{"formula": "(111) face of TiN with a full O adlayer, one-third H-capped, occupying the positions of the missing next N layer", "case": "C atom (in C8H27HfN4; bonded to 3 H and N; one of 8 alike) of reacted Hf(NMe2)4 (turned into C8H27HfN4 (with H3 from the slab, on O)), coverage 0.62 per nm²", "xc": "RPBE ΔSCF on r2SCAN+rVV10 geometries", "remark": "its lab check passed, but had no case like this; an idealized termination; other products may be lower; the hole is probably overscreened in this small cell", "C 1s core-level binding energy relative to EF (calibrated against one experimental peak) [eV]": 287.20}
{"formula": "As replacing the dangling-bond Si (backed by two Si and one O) near HfO₂ on Si(001)", "case": "0.5 Å into the Si from interface 1, the upper (001) face of Si against HfO2", "xc": "HSE06 hybrid DFT", "remark": "one site in one model; this method missed its lab check", "isotropic 75As hyperfine splitting constant of the atom bearing the most spin density, in the -1 charge state [MHz]": 9.4}
{"formula": "In-substituted α-Ga₂O₃ (R-3c, 1.56% In on the Ga site, 6.5×10²⁰ cm⁻³)", "case": "periodic array of neutral dopants, at the undoped r2SCAN lattice, no spin-orbit coupling", "xc": "TASK on r2SCAN geometries", "remark": "not checked against measurements", "energy of the lowest VBM-derived level in the doped crystal relative to the undoped VBM [eV]": -0.124, "spectral weight w of the lowest-lying state split from the VB edge [%]": 8, "doping-induced shift of the second-lowest sublevel of the split valence band edge [eV]": 0.010, "Bloch spectral weight of the second level of the split VBM in order of increasing energy [%]": 91}
{"formula": "WOF₄* → WF₄* + O* over Si-terminated tetragonal WSi₂(112) in the presence of 3.2 N(CH₃)₂ per nm²", "case": "1.24 nm² cell", "xc": "rev-vdW-DF2", "remark": "this method missed its lab check on clean surfaces' barriers; the barrier may be too high, as the path starts above the reactants' lowest state; the surface itself rearranges; a lower path, on which other bonds change too, may exist; only an estimate, as no saddle converged; further bonds break past the saddle", "reaction barrier measured from the adsorbed reactant [eV]": 0.85}
{"formula": "hydroxylated wurtzite ZnO(0001), with 5.6 bridging OH per nm²", "case": "surface Zn atom (bonded to 3 O, and to N of the adsorbate; 1.4 Å below the adsorbate-free surface's top heavy atom) beside intact adsorbed pyridine, coverage 0.92 per nm²", "xc": "r2SCAN ΔSCF on r2SCAN+rVV10 geometries", "remark": "the slab has an unscreened polarization field; a bond of the surface opens", "Zn 2p3/2 XPS shift due to final-state effects, measured from the substrate's own peak [eV]": -0.01}
{"formula": "surface obtained from bare rutile SnO₂(110) by removing 0.8 O per nm² and incorporating 2 Br for every O lost", "case": "reaction O(surface) + Br2(g) → 2 Br(surface) + 1/2 O2(g), 1.29 nm² cell", "xc": "RPBE//r2SCAN+rVV10", "remark": "not checked against measurements; sensitive to the slab's thickness", "average reaction energy from zero to this coverage [eV]": -0.12}
{"formula": "reaction of adsorbed Rh(CH₂CHCH₂)(CO)₂ with adsorbed hydrogen to form adsorbed Rh(CO)₂ and adsorbed CH₃CHCH₂ on Al/Rh-terminated RhAl(110) carrying 7.9 preadsorbed H atoms per nm²", "case": "1.01 nm² cell", "xc": "harmonic transition-state theory on r2SCAN+rVV10//rev-vdW-DF2", "remark": "the same calculation in rev-vdW-DF2 missed its lab check on clean surfaces' barriers; the barrier may be too low, as DFT didn't follow the whole path; DFT didn't follow the whole path; may be too fast, as any rise to the separated fragments isn't counted", "log10(kf/s⁻¹) at 200 °C, per site at unit coverages": 3.7, "log10(kf/s⁻¹) at 300 °C, per site at unit coverages": 5.3, "log10(kf/s⁻¹) at 400 °C, per site at unit coverages": 6.5}
{"formula": "bare tetragonal SrTiO3(001), SrO-ended", "case": "ordered monolayer of the alcohol C12H26O (R-OH → RO* + H*, R = dodecyl, H* on a surface anion), 4.95 molecules per nm², 3 per cell", "xc": "BEEF-vdW on rev-vdW-DF2 geometries", "remark": "not checked against measurements", "average reaction energy per adsorbate (uncoated surface and gas as reference, negative = favourable) [eV]": -1.76}
{"formula": "Se vacancy near the amorphous Al₂O₃/monolayer WSe₂ interface", "case": "1.6 Å into the monolayer WSe2 from interface 1, at a site bonded to 3 W", "xc": "HSE06+D3(BJ)", "remark": "one site in one model; includes a wider rearrangement of the stack; this method missed its lab check", "effective Hubbard correlation energy U of the defect at charge -1 [eV]": 0.63}
{"formula": "TS1 for In–P cleavage by HCl in the InP cluster model In(OH)₂(H₂O)-PH₂ in aqueous solution", "case": "3 further explicit waters, etchant at 1 mol/L, its parts already together, a path on which the metal first binds the new group; at this point: In-Cl forms and In-O breaks", "xc": "B3LYP-D4/C-PCM", "In–P_LG distance (LG: leaving group) [Å]": 2.502, "imaginary frequency (absolute value) [cm⁻¹]": 42, "indium–chlorine separation along the forming bond [Å]": 3.128, "∠(forming bond, bond to LG) [deg]": 90}
{"formula": "amorphous ternary oxide containing indium and gallium in a mole ratio of 2 to 1", "case": "Ga atom (bonded to 6 O; to 5 O without the defect; 3.81 Å from the defect) at interstitial H (charge -1; as H on metal; nearest metals In at 1.7 Å, Ga at 2.6 Å, In at 2.8 Å, In at 3.0 Å and In at 3.4 Å)", "xc": "r2SCAN meta-GGA", "remark": "not checked against measurements; a learned potential made the glass; usually not the lowest form at this charge; includes a lasting rearrangement of the glass; without the cell's charged background, about 0.2 eV higher per unit of positive charge; with the core hole its sign may differ", "Ga 1s XPS binding energy shift (initial-state approximation) referenced to the mean of all Ga sites in the defect-free film [eV]": -0.21, "Ga 1s binding energy shift without final-state effects, relative to the same atom in the absence of the defect [eV]": -0.11}
{"formula": "gas-phase reaction SiCl(CH₃)₃ + CH₃SH → SiCl(CH₃)₂(SCH₃) + CH₄", "xc": "r2SCAN-D4//ωB97X-D3(BJ)", "remark": "the same calculation in ωB97M-V missed its lab check on activation energies", "activation enthalpy ΔH‡ at 298 K for the singlet pathway from isolated reactants [kJ mol⁻¹]": 191.4}
{"formula": "amorphous SiO₂ (1.4 free OH per nm²)", "case": "reaction Si* + GeCl4(g) → [1 Ge in Si's place]* + SiCl4(g) at a top Si atom (originally bonded to 4 O), 1.45 nm² cell", "xc": "ωB97M-V//r2SCAN+rVV10", "remark": "not checked against measurements; one patch of a glass that a learned potential made; the site is in a strained three-membered ring; the surface is metastable, as it has a lower form", "reaction energy ΔE of the surface conversion [eV]": 1.70}
{"formula": "aqueous equilibrium [Hf(OH)4(H2O)2] + H3P2O7⁻ + H⁺ ⇌ [Hf(H2P2O7)(OH)2(H2O)4]", "case": "ligand, in any protonation state: pyrophosphate", "xc": "r2SCAN-D4/SMD//B3LYP-D4 with no outer waters and a literature proton hydration energy", "remark": "not checked against measurements, and ωB97M-V/SMD's mean absolute error on binding constants is 9.3 log units", "log Keq at 25 °C": 18.0}
{"formula": "interstitial oxygen in amorphous In₂O₃", "case": "at a site where it rests at charge 0 as a peroxide ion, with O bonded to In at 2.20 Å, In at 2.49 Å, In at 2.58 Å, In at 2.65 Å, and O bonded to In at 2.21 Å, In at 2.27 Å, In at 2.31 Å, Fermi level at the conduction band minimum, against ½O2", "xc": "DD-PBE0", "remark": "a learned potential made the glass; not checked against measurements, and a related check on crystals missed; one site in one model", "E^f (q = -2) [eV]": -0.71}
{"formula": "hexagonal tantalum mononitride (TaN)", "sg": "P-62m, No. 189", "case": "vacancy-mediated migration of Ga, on Ta's site, paired with a vacancy of Ta", "xc": "optB86b-vdW on r2SCAN geometries", "remark": "the same calculation in r2SCAN missed its lab check; may not be converged with the cell's size", "activation energy of diffusion at a fixed vacancy concentration [eV]": 4.54}
{"formula": "beta-gallium(III) oxide", "sg": "C2/m, No. 12", "case": "Rh(Ga) center, octahedral Ga site, neutral, 1e20 defects/cm³", "xc": "r2SCAN + T-matrix and Boltzmann transport", "remark": "this method missed its lab check", "average defect scattering rate of 1.5 THz phonons from the force-constant difference alone [ns⁻¹]": 0.38, "average defect scattering rate of 2 THz phonons from the force-constant difference alone [ns⁻¹]": 1.3, "average defect scattering rate of 3 THz phonons from the force-constant difference alone [ns⁻¹]": 5.3, "average defect scattering rate of 4 THz phonons from the force-constant difference alone [ns⁻¹]": 22, "average defect scattering rate of 6 THz phonons from the force-constant difference alone [ns⁻¹]": 43}
{"formula": "non-crystalline In–Ga–Zn oxide with [In]:[Ga]:[Zn] = 5:1:3", "case": "O atom (bonded to 2 In and 2 Zn; 3.68 Å from the defect) (the lower in coupling of 2 such) at interstitial H (charge -1; as a hydroxyl; nearest metals Zn at 2.5 Å, Zn at 2.8 Å, In at 2.8 Å, In at 2.8 Å and Zn at 2.8 Å)", "xc": "LAK on r2SCAN geometries", "remark": "such values missed their lab check; a learned potential made the glass; it may ionize in a larger cell; metals trap two of the electrons, and in HSE06 such forms are almost never as stable as charge +1; includes a lasting rearrangement of the glass; the sign means little, as η is near 1", "¹⁷O C_Q [MHz]": -2.58}
{"formula": "gas-phase dissociation Cu(nacnac)(SMe2) → Cu(SMe2) + nacnac", "case": "nacnac: N,N'-dimethyl-2,4-pentanediiminato", "xc": "r2SCAN-D4//ωB97X-D3(BJ)", "remark": "not checked against measurements", "BDE(0 K) [eV]": 4.06}
{"formula": "reaction Ni(dmap)2* → Ni(CH3N(CH3)CH2C(CH3)O)(dmap)* + H* on Al/Ni-terminated NiAl(110) precovered with 1.8 dmap per nm²", "case": "1.64 nm² cell, dmap: 1-dimethylamino-2-propoxide", "xc": "harmonic transition-state theory on r2SCAN+rVV10//rev-vdW-DF2", "remark": "the same calculation in rev-vdW-DF2 missed its lab check on clean surfaces' barriers; the barrier may be too high, as the path starts above the reactants' lowest state; the layer rearranges into a higher form than its reference, and a lower one may exist; the search may have missed a lower arrangement of the layer; may be too fast, as any rise to the separated fragments isn't counted", "log10 kf(200 °C) in s⁻¹": -2.6, "log10 kf(300 °C) in s⁻¹": 0.1, "log10 kf(400 °C) in s⁻¹": 2.1, "log10(sr) at 300 °C, with sr the reactive sticking coefficient without blocking by the layer": -10.7}
{"formula": "polar Pca2₁ HfO₂ with cation-site fractions of 3.12% Al and 3.12% V", "case": "stress-free, one quasi-random Hf30AlVO64 cell, uniform polarization reversal with the polar and spacer layers swapping roles", "xc": "HSE06 on r2SCAN+rVV10 geometries", "theoretical energy gap (at the transition state) [eV]": 3.44}
{"formula": "non-crystalline In–Ga–Zn oxide with [In]:[Ga]:[Zn] = 3:1:1", "case": "In atom (bonded to 6 O at 2.15 to 2.41 Å), defect-free, quenched sample 7", "xc": "HSE06 on r2SCAN geometries", "remark": "such values missed their lab check, which had only other elements; a learned potential made the glass", "¹¹⁵In NMR quadrupolar coupling parameter C_Q [MHz]": 199}
{"formula": "Mn solute at the Ru(0001)∥bcc-Ta(110) CSL interface", "case": "one solute atom per 0.76 nm², matched at 6:5 surface cells, rotated by 19.5°, Ta strained by 0.2% and -1.8%", "xc": "RPBE", "remark": "not checked against measurements; an idealized interface, with no sites tried inside the Ta", "minimum segregation energy over all sites, relative to a substitutional site in bulk Ru (negative if bound) [eV]": -0.11}
{"formula": "beta-Si3N4", "sg": "P63/m", "case": "C on Si's site next to a vacancy of N, on the N site with 3 Si neighbours at a mean 1.74 Å, net spin 1 μB at charge 0 and 0 μB at charge -1, in a metastable form at charge 0", "xc": "HISS + one-dimensional multiphonon theory with HSE06 coupling", "remark": "from an extrapolated curve; other routes probably dominate; such values missed their lab check badly, and real capture can be far faster", "σp (direct multiphonon, 300 K, q = -1) [cm²]": 1.1e-23}